| crystal | symmetry | system | method | remark | result |
|---|---|---|---|---|---|
| wurtzite AlN with 25% Mg and 12.5% Ta on the cation sublattice | - | (0001) film at +1% biaxial strain, one quasi-random Al30Mg12Ta6N48 cell, uniform polarization reversal through the layered hexagonal structure | HSE06 on r2SCAN+rVV10 geometries | not checked against measurements | ferroelectric switching barrier 165.4 meV per formula unit |
| ZnGaInO4 | P2/m | vanadium substituting for Ga, Ga and Zn ordered in rows, charge +1, spin 1/2, about Cs symmetry, nucleus: Zn with 4 O at 1.96 to 2.02 Å, 3.25 Å from the atom with the most spin, mean of 2 alike | DFT-HSE06 | the isotropic part lacks core polarization | ⁶⁷Zn HFC tensor eigenvalue of least magnitude 5.35 MHz; intermediate-magnitude principal value of the ⁶⁷Zn hyperfine tensor 5.42 MHz; largest-magnitude principal value of the ⁶⁷Zn hyperfine tensor 6.14 MHz |
| Si-substituted Pbca HfO2 (antipolar orthorhombic), Si/(all cations) = 6.25% | - | clamped to the polar phase's (001) plane at -3% biaxial strain, in its own lowest orientation, one quasi-random Hf30Si2O64 cell | DFT-PBEsol | not checked against measurements | total energy difference with respect to the Pca2_1 ferroelectric film -30.9 meV per formula unit |
| cubic rocksalt (B1) ZnO with 33.3% magnesium substitution on the cation sublattice | - | stress-free, one quasi-random Zn32Mg16O48 cell | DFT-PBEsol | not checked against measurements | a-axis length 4.248 Å |
| CHCHCCHC* → CCHCCHC* + H* on Ni(111) | - | - | optB88-vdW//rev-vdW-DF2 | not checked against measurements | ΔE_r (each adsorbed species calculated separately) 0.17 eV |
| reaction Cu(P(CH3)3)(acac)* + O* → Cu(CH3C(O)CHC(CH2)O)(P(CH3)3)* + OH* on Cu(111) | - | acac: acetylacetonate | harmonic transition-state theory on RPBE//rev-vdW-DF2 | - | common logarithm of the rate constant of the forward reaction in s⁻¹ per site, at 200 °C and unit coverages 6.5; common logarithm of the rate constant of the forward reaction in s⁻¹ per site, at 300 °C and unit coverages 7.4; common logarithm of the rate constant of the forward reaction in s⁻¹ per site, at 400 °C and unit coverages 8.1; base-10 logarithm of the per-site reverse rate constant in s⁻¹ at 300 °C and unit coverages 8.7 |
| Ta | Im-3m | step running along the [1-10] direction on the (110) facet, unreconstructed, one layer high, from the vicinal (5 5 -2) surface with terraces 8.2 Å wide | LDA on rescaled PBEsol geometries | such dipoles came out smaller than the few measured ones | electric dipole moment of one repeat length of step (positive for work function change ΔΦ < 0) 0.508 D |
| clean Si-Co-Si trilayer-terminated CoSi2(111) | - | surface Si atom (bonded to 3 Co and 2 Si, and to C of the adsorbate; 0.1 Å below the adsorbate-free surface's top heavy atom) beside intact adsorbed CF3COOH, coverage 0.91 per nm² | PBEsol ΔSCF on r2SCAN+rVV10 geometries | its lab check passed, but had no case like this; at best metastable, as a reacted form is lower | Si 2p3/2 binding energy (referenced to the Fermi level, calibrated to one measured line) 99.46 eV; Si 2p3/2 relative binding energy (substrate line set to zero) -0.12 eV |
| zinc-blende SiGe | - | (V_Si–V_Ge) defect complex, an ordered alloy, charge -1, spin 1/2, about C1 symmetry | r2SCAN on HSE06 geometries | the ground state is unsure; sensitive to the k-mesh | spin population summed over all Ge atoms 0.65 electrons; spin population summed over all Si atoms 0.35 electrons |
| thermal ALD cycle Ni(acac)2 → SiCl4 → H2 for NiSi2 on the Si-terminated (111) face of NiSi2 | - | doses: 10 Pa for 2 s then 100 Pa for 10 s then 100 Pa for 10 s, with 5 s purges, acac: acetylacetonate | a mean-field microkinetic model on r2SCAN+rVV10//rev-vdW-DF2 (worse than guessing on published processes) | this model missed its lab check; the model has no sink for the precursor's carbon, so any that stays limits growth; some by-products' volatility is assumed; saturation is unsure, as dense layers rebuild the surface; no growth of NiSi2, with solid SiO2 favoured; that may be false, as this functional puts deposition too far uphill | net Ni GPC at 100 °C 0.00 atoms/nm²; net Si GPC at 100 °C 0.00 atoms/nm² |
| Si | - | C_Si center, charge 0, Td symmetry | HSE06 at r2SCAN's lattice | - | mean bond length d_C–Si from the defect C to its 4 nearest Si atoms (64-atom host supercell, 1×1×1 k-mesh) 2.024 Å |
| gas-phase reaction SiH3N(C(CH3)(NCH(CH3)2))(CH(CH3)2) → SiHN(C(CH3)(NCH(CH3)2))(CH(CH3)2) + H2 | - | - | CCSD(T)//PBE0-D3(BJ) | not checked against measurements | 298 K enthalpy of reaction 104.2 kJ/mol |
| Ta(HBr)(NH) adsorbed on N-terminated ε-TaN(10-11) | - | - | r2SCAN+rVV10//rev-vdW-DF2 | the same calculation in rev-vdW-DF2 missed its lab check | formation energy (reference phases: Ta(s), HBr(g), NH3(g), H2(g)) -1.24 eV |
| gas-phase reaction e + BHCl2 → BCl2 + H⁺ + 2e | - | - | CCSD(T)//ωB97X-D3(BJ) | not checked against measurements | thermodynamic threshold energy at 0 K 18.06 eV |
| aqueous complex formation ([Cu(H2O)6]^2+ + HO2^- = [Cu(HO2)(H2O)4]^+ + 2 H2O) | - | ligand, in any protonation state: peroxide | r2SCAN-D4/SMD//B3LYP-D4 with no outer waters | the same calculation in ωB97M-V/SMD missed its lab check; the method's mean absolute error on like measurements is 8.8 log units | common logarithm of the equilibrium binding constant at 25 °C 20.6 |
| amorphous HfO2 with 6.7 OH per nm² | - | reaction O-[C4H12NSi]* + Hf(OtBu)4 → O-Hf(OtBu)3* + [C4H12NSi]OtBu (Hf(OtBu)4 = tetrakis(tert-butoxo)hafnium) at a full inhibitor layer of bis(dimethylamino)dimethylsilane (bound by SiMe2(NMe2)2 + H* → SiC4H12N* + C2H7N; 1.7 per nm²), 1.19 nm² cell | r2SCAN+rVV10 | not checked against measurements; one patch of a glass that a learned potential made | adsorbed-product state energy with respect to the isolated reactants -0.19 eV |
| gas-phase reaction MoCp2 + Si(NH2)4 → MoH(NHSi(NH2)3)Cp2 | - | second reactant: a molecular model of an amino group; surface modeled: silicon nitride | ωB97M-V//ωB97X-D3(BJ) | not checked against measurements | enthalpy of activation at 298 K (triplet pathway, from separated reactants) 153.2 kJ/mol |
| orthorhombic Ta3N5 | - | Si_Ta center, on the 8f site with 6 N neighbours at a mean 2.09 Å | DFT-r2SCAN | - | Bader charge of the Si atom in charge state +3 3.20 e; Bader charge of the Si atom in charge state -1 3.11 e |
| wurtzite AlN | P63mc | Cl on N's site, charge +1, spin 1/2, about Cs symmetry, nucleus: Al with 4 N at 1.90 to 1.93 Å and 1 Al at 2.59 Å, 2.59 Å from the atom with the most spin, mean of 2 alike | r2SCAN on HSE06 geometries | the isotropic part lacks core polarization | ²⁷Al isotropic hyperfine coupling constant 6.45 MHz; b(²⁷Al) = (A_∥ − A_iso)/2 9.04 MHz |
| amorphous indium gallium zinc oxide with an atomic ratio of In:Ga:Zn = 2:3:1 | - | O atom (bonded to 3 In and 1 Ga; 3.78 Å from the defect) at interstitial H (charge -1; as H on metal; nearest metals In at 1.8 Å, In at 2.1 Å, Ga at 2.9 Å, In at 3.0 Å and Ga at 3.4 Å) | DFT-r2SCAN | such values missed their lab check; a learned potential made the glass; usually not the lowest form at this charge | ¹⁷O quadrupole coupling C_Q (eQV_zz/h) -2.44 MHz; electric-field-gradient (EFG) asymmetry η 0.80 |
| substrate-free brookite-type TiO2 film ((001) orientation, 3 cation layers) | - | indexed on a 9.2 × 5.4 × 5.1 Å cell, bare | r2SCAN+rVV10 | not checked against measurements; it may have no barrier to the lower form; only metastable | effective CN in cation plane 1, numbered from the surface inward and averaged over both faces 4.3; effective CN in cation plane 2, numbered from the surface inward and averaged over both faces 5.9 |
| amorphous indium gallium zinc oxide with an atomic ratio of In:Ga:Zn = 3:1:1 | - | O atom (bonded to 4 In at 2.14 to 2.31 Å), defect-free, quenched sample 2 | LAK on r2SCAN geometries | such values missed their lab check; a learned potential made the glass | ¹⁷O quadrupole coupling C_Q (eQV_zz/h) 1.51 MHz |
| bare, unpassivated (110) RuAl | - | surface Al atom (bonded to 6 Ru and 4 Al, and to Cl of the adsorbate; level with the adsorbate-free surface's top heavy atom) beside reacted SiH2Cl2 (split into ClSi (on Ru), 2 × H (on Ru) and Cl (on Al and Ru)), coverage 1.00 per nm² | r2SCAN+rVV10 | other products may be lower | smallest bonded Al–Ru distance 2.54 Å; longest Al–Ru bond length 2.66 Å; smallest bond length d(Al–Al) 2.91 Å; length of the longest aluminum–aluminum bond 3.00 Å; bond length between surface Al and adsorbate Cl 2.43 Å |
| OH⁻ attack on SiF3-H in water leading to Si–H cleavage | - | 3 further explicit waters, etchant at 1 mol/L, associative path | PBE0-D3(BJ)/SMD//B3LYP-D4 | this method missed its lab check; the change with temperature is unreliable | per-bond log10 TST rate (rate in s⁻¹) for 1 M etchant at T = 80 °C -1.1 |
| non-crystalline La2Si2O7 | - | reaction Si-O + H2O → Si-OH + H-O of one molecule with one Si-O bond, mean over 3 typical bonds | rev-vdW-DF2 on r2SCAN+rVV10 geometries | barely checked against measurements; a learned potential made the glass; probably about 0.2 eV too low, to judge by coupled cluster on molecules; the search is unsure in glasses with a metal; at some sites the attacked bond doesn't fully break; a higher saddle may lie on the way; at some sites a higher saddle may lie on the way; at some sites it includes the molecule's move from another atom, where it may react more easily | E_a (from the molecule's lowest state next to the bond) 1.23 eV |
| an isolated pair of neutral Ne and Cl atoms | - | lowest electronic state found, relative to the separate atoms | scalar-relativistic PBE0 | not checked against measurements | interaction energy at a separation of 1.5 Å 6.182 eV; interaction energy at a separation of 1.6 Å 4.269 eV; interaction energy at a separation of 1.8 Å 1.973 eV; interaction energy at a separation of 2 Å 0.887 eV; interaction energy at a separation of 2.2 Å 0.389 eV; interaction energy at a separation of 2.4 Å 0.163 eV |
| free-standing θ-Al2O3(010) slab (C2/m) with 3 cation layers | - | indexed on a 11.8 × 2.9 × 5.6 Å cell, bare | one-shot HSE06 on r2SCAN+rVV10 orbitals and geometries | not checked against measurements; the film left that phase as it relaxed, and what it became depends on the search; the k-mesh can miss a band edge | VBM depth below the mean vacuum level of the two faces 8.70 eV; mean of the top- and bottom-surface EAs 3.12 eV; calculated energy gap (counting any surface states) 5.58 eV |
| clean W(110) | - | reaction Hf(OiPr)4 → C12H27HfO4* + H* (by C-H scission; Hf(OiPr)4 = tetraisopropoxohafnium) at a full inhibitor layer of butanethiol (bound by BuSH → C4H9* + S* + ½ H2; 2.7 per nm²), 1.48 nm² cell | optB88-vdW//r2SCAN+rVV10 | not checked against measurements; an unconfirmed saddle | transition-state level, with the zero of energy at the separated reactants 0.05 eV; ΔE_TS = E_TS(with inhibitor) − E_TS(without inhibitor), best site on each surface 2.92 eV |
| amorphous indium gallium zinc oxide with an atomic ratio of In:Ga:Zn = 1:3:6 | - | O atom (bonded to 2 Ga and 1 Zn at 1.79 to 1.96 Å), defect-free, quenched sample 1 | LAK on r2SCAN geometries | such values missed their lab check; a learned potential made the glass | ¹⁷O quadrupole coupling C_Q (eQV_zz/h) 4.59 MHz |
| 4H-SiC | P63mc | Cu on Si's site, in its lowest form at each charge | DFT-HSE06 | not checked against measurements | lowest eigenvalue of the elastic dipole tensor in charge state -1, with the Fermi level at the VBM (positive for lattice expansion) 1.4 eV; elastic dipole tensor, middle principal component, q = -1, E_F at VBM, positive if the defect expands the lattice 1.4 eV; elastic dipole tensor, max. principal value (q = -1, E_F at VBM, > 0 for expansion) 13.8 eV |
| gaseous W(CO)2(N2)⁻ | - | anion of: dicarbonyl(dinitrogen)tungsten | ωB97M-V//ωB97X-D3(BJ) | - | ground state multiplicity M 2 |
| gaseous (CH2SiH2)3 | - | name: 1,3,5-trisilacyclohexane | r2SCAN-D4//ωB97X-D3(BJ) | this method's mean absolute error is over its lab check's limit | first vertical ionization energy 9.62 eV |